Computed values

r²SCAN predicts that HgGaAlGeAs4 (211) (P-421m, no. 113) has a surface energy of 0.67 J m⁻².
r2SCAN+rVV10 gives HgCd2 (I4/mmm, no. 139) a crystallographic density D_x of 10.66 g/cm³, a ΔE vs. competing phases of -2 meV per atom, a cohesion energy of 1.15 eV per atom and a density of states at the Fermi level of 0.27 per eV per atom.